Simulation summary

## gaseous Ru(CO)2(PF3), name: dicarbonyl(trifluorophosphine)ruthenium
ωB97M-V//ωB97X-D3(BJ) results
change in the cation's energy on relaxing from the neutral's geometry: -0.85 eV
change in the anion's energy on relaxing from the neutral's geometry: -0.36 eV

## non-crystalline Al2O3 with 7.2 surface OH groups per square nanometer, bis(cyclopentadienyl)dihydridomolybdenum adsorbed on a full inhibitor layer of (dimethylamino)trimethylsilane (bound by SiMe3(NMe2) + H* → SiC3H9* + C2H7N; 2.7 per nm²), less one molecule per cell,, cell footprint 1.11 nm², gas pressure set to 10 Pa
transition-state theory on ωB97M-V//r²SCAN+rVV10 results
remark: not checked against measurements; one patch of a glass that a learned potential made; the slab has a lower form; with estimated vibrations
log10 of the equilibrium fractional coverage by the intact molecule, ignoring reactions (250 °C): -4.3

## amorphous In-Ga oxide (In:Ga = 3:1), O atom (bonded to 4 In; 2.94 Å from the defect) at interstitial H (charge -1; as a hydroxyl; nearest metals In at 2.7 Å, In at 2.7 Å, In at 2.7 Å, In at 2.8 Å and In at 2.9 Å)
r2SCAN meta-GGA results
remark: such values missed their lab check; a learned potential made the glass; it may ionize in a larger cell; metals trap two of the electrons, and in HSE06 such forms are almost never as stable as charge +1
quadrupole coupling C_Q of ¹⁷O: 3.01 MHz
field-gradient asymmetry η: 0.33

## Au (Fm-3m), free-standing 3.1 nm thick (100) film, 15 atomic layers, 300 K, current along [011]
RPBE on rescaled r²SCAN geometries results
remark: not checked against measurements
ballistic conductance per width: 34.9 G₀/nm
ballistic conductance per cross-sectional area: 0.859 ×10¹⁵ S/m²
ratio to the bulk's ballistic conductance per area: 0.985
ratio to the bulk's conductivity (at the same constant relaxation time): 0.949

## transition state 2 of the GeH2(OH)-SnH3 + OH⁻ reaction in aqueous solution (Ge–Sn scission, cluster model of GeSn), 3 further explicit waters, etchant at 1 mol/L, direct path with no adduct; at this point: H transfer
B3LYP-D4/C-PCM results
Ge-Sn distance (bond to the leaving group): 4.181 Å
magnitude of the imaginary frequency: 1004 cm-1

## bare Ru(0001) surface, surface Ru atom (bonded to 9 Ru, and to O of the adsorbate; level with the adsorbate-free surface's top heavy atom; one of 3 alike) beside the adsorbed product of the step Cu(acac)2 → Cu(acac)* + acac*, θ = 0.99 nm⁻²
RPBE ΔSCF on r²SCAN+rVV10 geometries results
remark: its lab check passed, but had no case like this; the product may have lower forms
core-level Ru 3d5/2 binding energy (from the Fermi level, calibrated to one measured line): 279.90 eV
core-level Ru 3d5/2 binding-energy shift (relative to the substrate's own line): -0.10 eV

## isolated neutral Sr–La atom pair, classical trajectories on the repulsive branch of the lowest potential curve found, at the stated c.m. energy
scalar-relativistic LDA results
remark: not checked against measurements
momentum-transfer cross section (at 100 eV): 5.74 Å²
momentum-transfer cross section (at 300 eV): 3.53 Å²
momentum-transfer cross section (at 1000 eV): 1.89 Å²
momentum-transfer cross section (at 3000 eV): 1.01 Å²

## ZnEt2 adsorbed on bare Pd(111), coverage 0.95 per nm², reacted: split into ZnC2H5 (on Pd) and C2H5 (on Pd), 1 Zn-C bond opened
r²SCAN+rVV10 results
shortest bond from adsorbate Zn to surface Pd: 2.48 Å
shortest bond from adsorbate C to surface Pd: 2.04 Å

## a single Mo adatom on Fe(110)
RPBE results
remark: functionals disagree on its spin
distance to the nearest Fe atom (at the easiest hop's saddle): 2.17 Å
height above the clean surface's outermost atom (at the easiest hop's saddle): 1.60 Å
Bader charge (at the easiest hop's saddle): 0.19 e
magnitude of its Hirshfeld spin moment (at the easiest hop's saddle): 1.38 μB

## isolated neutral N–Y atom pair, classical trajectories on the repulsive branch of the lowest potential curve found, at the stated c.m. energy
scalar-relativistic LDA results
remark: not checked against measurements
momentum-transfer cross section (at 100 eV): 2.50 Å²
momentum-transfer cross section (at 300 eV): 1.52 Å²
momentum-transfer cross section (at 1000 eV): 0.720 Å²
momentum-transfer cross section (at 3000 eV): 0.317 Å²

## a-InGaZnO (In:Ga:Zn = 5:1:6), O atom (bonded to 2 In and 1 Zn; 2.67 Å from the defect) at interstitial H (charge -1; as H on metal; nearest metals In at 1.8 Å, Zn at 2.2 Å, Zn at 2.5 Å, Zn at 3.2 Å and In at 3.3 Å)
HSE06 on r²SCAN geometries results
remark: such values missed their lab check; a learned potential made the glass; usually not the lowest form at this charge
quadrupole coupling C_Q of ¹⁷O: 4.57 MHz

## α-cristobalite SiO2(101) with a single-silanol density of 4.9 nm⁻², band of the Si-O stretch of OH bonded to Si (mixed with the bend of OH bonded to Si; motion of the slab's own bonds; the lower in wavenumber of 2 such; 2 modes per cell) at the reacting site before the step O-MoCl4* + H2O → O-MoCl3(OH)* + HCl (earlier: MoCl5 binds at O-H and loses Cl as HCl), 1.6 nm² per periodic cell
DFT (PBEsol) results
mean length of the stretching bonds: 1.637 Å

## bare W(100), one impact of a neutral 8 eV He atom, incident along the normal, on a line that passes 1.65 Å from W at the top and 1.80 Å from W at the top, slab at 0 K, depths below the host's highest atom, negative above it
r²SCAN molecular dynamics results
remark: one trajectory, not a mean
kinetic energy of the projectile (at 22.4 fs): 0.36 eV
kinetic energy of the projectile (at 28.7 fs): 3.98 eV
kinetic energy of the projectile (at 33 fs): 5.78 eV
kinetic energy of the projectile (at 36.7 fs): 6.65 eV
kinetic energy of the projectile (at 43.8 fs): 7.19 eV
kinetic energy of the projectile (at 47.3 fs): 7.25 eV

## a-InGaZnO4 model prepared by cooling at 270 K/ps, Ga atom (bonded to 4 O; to 5 O without the defect; 3.66 Å from the defect) at an O vacancy (charge +2; the missing O was bonded to 1 In and 2 Zn; nearest metals Zn at 1.9 Å, Zn at 2.3 Å, In at 2.4 Å, Zn at 3.3 Å and In at 3.3 Å)
r2SCAN meta-GGA results
remark: not checked against measurements; a learned potential made the glass; without the cell's charged background, about 0.2 eV higher per unit of positive charge; with the core hole its sign may differ
initial-state Ga 1s binding-energy shift (relative to its element's mean in the defect-free film): -0.02 eV
initial-state Ga 1s binding-energy shift (relative to the same atom without the defect): -0.02 eV

## (2×2) phase of fcc-site O on Ir(111) at 1/4 ML coverage, O atom (bonded to C, and to Ir of the surface) of intact adsorbed Mo(CO)6, θ = 0.98 nm⁻²
r²SCAN+rVV10 results
remark: partly dissociated, with a bond stretched by over 18%; at best metastable, as a reacted form is lower; a bond of the surface opens
bond length O-C: 1.21 Å
bond length O-Ir (to the surface): 2.31 Å
height above the adsorbate-free surface's top heavy atom: 1.1 Å

## Ta(CH3)3Cl2* + Si* -> Ta(CH3)3Cl* + SiCl* step on the Si-terminated TaSi2(10-12) slab
rev-vdW-DF2 results
remark: a lower path, on which other bonds change too, may exist
Ta-Cl distance in the transition state (breaking bond): 2.64 Å
Cl-Si distance in the transition state (forming bond): 2.51 Å
magnitude of the transition state's imaginary frequency (rigid slab): 93 cm-1
net Bader charge on the adsorbate in the transition state: -0.88 e
zero-point correction to the forward barrier: -0.04 eV

## H-terminated Si(110) (except at the reaction site), reaction SiCl3* + H* → SiCl2* + HCl(g) (elimination from an adsorbed fragment; the group's Cl leaves with the other site's H, and its Si atom bonds to that site) at two bonded surface atoms (Ge-SiCl3 and Ge-H), A_cell = 1.25 nm²
HSE06-D3(BJ)//r²SCAN+rVV10 results
remark: its k-points omit Γ, so the gap may be too wide
calculated gap of the thin slab with its surface states (before the step): 2.49 eV
highest occupied level of the slab (before the step, relative to vacuum): -5.88 eV
lowest unoccupied level of the slab (before the step, relative to vacuum): -3.40 eV
calculated gap of the thin slab with its surface states (after the step, with any gaseous product gone): 2.23 eV
highest occupied level of the slab (after the step, with any gaseous product gone, relative to vacuum): -5.63 eV
lowest unoccupied level of the slab (after the step, with any gaseous product gone, relative to vacuum): -3.40 eV

## monoclinic HfO2 (P21/c), Cr migration by the interstitial mechanism, path: the lowest for long-range travel along one line, charge +3
HSE06 hybrid DFT results
remark: a rival form or path lies close; the supercell may bias an open shell's anisotropy; not checked against measurements
slope of the migration barrier with tensile biaxial strain in the (001) plane: -161 meV/%
slope of the migration barrier with tensile strain under uniaxial stress along [100]: -36 meV/%

## NiAl (Pm-3m), O trapped at a vacancy of Al, O next to 4 Al and 1 Ni, one Ni atom moved from its own site to a site of Al, including the vacancy's formation, O taken from H2O with release of H2, removed Al referred to the pure element
r2SCAN meta-GGA results
remark: not checked against measurements
solution energy (without zero-point energy): 2.70 eV
solution energy (with zero-point energy): 2.46 eV

## a-In-Ga-O (cation ratio In:Ga = 1:2), O atom (bonded to 2 In and 1 Ga; 3.15 Å from the defect) at an O vacancy (charge 0; the missing O was bonded to 2 In and 2 Ga; nearest metals Ga at 1.5 Å, In at 1.9 Å, In at 2.3 Å, Ga at 2.5 Å and Ga at 3.4 Å)
LAK on r²SCAN geometries results
remark: such values missed their lab check; a learned potential made the glass
quadrupole coupling C_Q of ¹⁷O: 3.94 MHz

## gas-phase ion-pair formation e⁻ + MoO2(acac) → MoO2⁺ + acac⁻ + e⁻, acac: acetylacetonato
ωB97M-V//ωB97X-D3(BJ) results
remark: not checked against measurements
thermochemical threshold energy at 0 K: 11.14 eV

## c-In2O3, C_O–Va_O complex, charge +1, spin 1/2, about C1 symmetry, nucleus: In with 5 O at 2.18 to 2.26 Å and 1 C at 2.21 Å, 2.21 Å from the atom with the most spin
r²SCAN on HSE06 geometries results
remark: this charge is never the stable one; the isotropic part lacks core polarization
isotropic ¹¹⁵In hyperfine coupling a: -78.7 MHz
axial ¹¹⁵In hyperfine coupling b (A∥ = a + 2b): 6.79 MHz

## bare RuAl(110) surface, Mo atom (bonded to 6 F, and to Ru of the surface) of intact adsorbed MoF6, θ = 1.00 nm⁻²
r²SCAN ΔSCF on r²SCAN+rVV10 geometries results
remark: its lab check passed, but had no case like this; partly dissociated, with a bond stretched by over 18%; its calibration, in a metal, may not carry over; at best metastable, as a reacted form is lower; less sure for a transition metal in a compound
core-level Mo 3d5/2 binding energy (from the Fermi level, calibrated to one measured line): 230.22 eV

## otherwise hydrogen-terminated Si(110) surface, reaction PH2C(CH3)3(g) → PHC(CH3)3* + H* (dissociative adsorption) at two bonded surface atoms (bare Si and bare Si), in-plane supercell area 1.25 nm²
r²SCAN+rVV10 results
zero-point correction to the activation barrier (from the adsorbed state): -0.11 eV
zero-point correction to the transition-state energy (relative to the separated reactants): -0.06 eV
zero-point correction to the adsorption energy before reaction: 0.05 eV
zero-point correction to the reaction energy (from the separated reactants to the product): 0.01 eV

## N site occupied by O in a stack of amorphous Ta2O5 between two TiN(001) contacts with an extra 5.2 O per nm², interface 1, electrode-side interfacial plane, coordination 5 Ti, 8.6×10^13 cm^-2
DFT (PBEsol) results
remark: one site in one model; not checked against measurements
formation energy at the electrode's Fermi level (against O2 molecules and N2 molecules): -2.55 eV

## a-In-Zn-O (cation ratio In:Zn = 2:1), In atom (neighbours O at 2.06, 2.10, 2.11, 2.12 and 2.17 Å; nearest metal Zn at 3.05 Å; 4.15 Å from the defect) at an O vacancy holding two H (charge +1; as two H on metals; the missing O was bonded to 3 In and 1 Zn; nearest metals In at 2.2 Å, In at 2.2 Å, In at 2.5 Å, Zn at 2.6 Å and In at 3.3 Å)
r2SCAN meta-GGA results
remark: a learned potential made the glass; the structure isn't a minimum in HSE06; this form is never the stable one in HSE06
net s spin on the atom (in its PAW sphere): -0.002 electrons
net p spin on the atom (in its PAW sphere): -0.001 electrons
net d spin on the atom (in its PAW sphere): 0.002 electrons

## N occupying the oxygen site in amorphous 2:1:1 In-Ga-Zn oxide, at an O site with original Zn–O bonds of 1.91 and 1.95 Å and In–O bonds of 2.18 and 2.28 Å
r2SCAN meta-GGA results
remark: a learned potential made the glass; not checked against measurements, and a related check on crystals missed; a single hole may be bound too weakly; one site in one model
transition level below conduction band (+1/0): 0.97 eV
transition level below conduction band (0/-1): 0.44 eV
transition level above valence band (+1/0): 0.41 eV
transition level above valence band (0/-1): 0.94 eV

## reactant complex of the gas-phase reaction Mo(MeCp)(CO)2(NO) + Si(OH)4 → Mo(OSi(OH)3)(CO)2(NO) + MeCpH, singlet; second reactant: a molecular model of a silanol, in a model with no Si-H; surface modeled: silica; MeCpH: 1-methylcyclopentadiene
ωB97X-D3(BJ) results
H-C distance (bond that the reaction forms): 3.94 Å
H-C Mayer bond order (bond that the reaction forms): 0.00

## wurtzite BeO (P63mc), In on Be's site
r2SCAN meta-GGA results
unpaired electrons (charge +1): 0.0
unpaired electrons (charge 0): 1
unpaired electrons (charge -1): 0.0
unpaired electrons (charge -3): 0.0
local moment on the In atom (charge 0, in its PAW sphere): 0.30 μB

## neutral aqueous hydrolysis of Ga(OH)2(H2O)–SbH2 (a cluster mimicking GaSb) at the Ga–Sb bond, hydrolyzed in pure water, 3 more waters included explicitly
ωB97M-V/SMD//B3LYP-D4 results
remark: this method missed its lab check; the metal has fewer neighbors than in many solids, so may react far more easily than its film; the metal may hold too few waters; ωB97M-V's barriers on metals are below measured ones
Gibbs energy barrier at 25 °C (largest rise from the reactants or any minimum reached first): 103.8 kJ/mol
log10 of the Eyring rate per bond in s⁻¹ (25 °C, in pure water): -5.4

## surface reaction COOH(a) → CO2(a) + H(a) on the Si termination of hexagonal MoSi2(10-11)
rev-vdW-DF2 results
remark: this method missed its lab check; the surface itself rearranges
activation barrier from the adsorbed reactant: 0.93 eV

## a-InGaZnO (In:Ga:Zn = 1:2:1), Ga atom (bonded to 4 O; 2.52 Å from the defect) at interstitial H (charge -1; as a hydroxyl; nearest metals Zn at 2.4 Å, Ga at 2.5 Å, Zn at 2.6 Å, Ga at 2.7 Å and Zn at 2.7 Å)
r2SCAN meta-GGA results
remark: not checked against measurements; a learned potential made the glass; it may ionize in a larger cell; metals trap two of the electrons, and in HSE06 such forms are almost never as stable as charge +1; without the cell's charged background, about 0.2 eV higher per unit of positive charge; with the core hole its sign may differ
initial-state Ga 1s binding-energy shift (relative to its element's mean in the defect-free film): -0.09 eV
initial-state Ga 1s binding-energy shift (relative to the same atom without the defect): -0.29 eV